Ag1 O4 V1 Zn1 (I4̄), +0.8% biaxial strain in the (100) plane
functional: HISS
wavenumber of the lowest-lying optical phonon at the Brillouin zone centre (negative if imaginary): 65.89 cm⁻¹

O1 Y3 (P6₃22)
functional: HSE06
density of states N(E) averaged over approximately E_F ± 0.2 eV: 0.940 states/eV per atom

Ba1 Br1 S1 (Immm)
functional: r2SCAN
lattice constant a: 4.516 Å
b lattice parameter: 6.231 Å
unit-cell parameter c: 15.14 Å
mass density: 3.886 g/cm³
average nearest-neighbor distance ⟨d_NN⟩: 2.873 Å

Ag1 Cs1 K1 Sb1 (Ama2)
functional: HSE06
highest Γ-point phonon frequency of the simulation cell: 184.7 cm⁻¹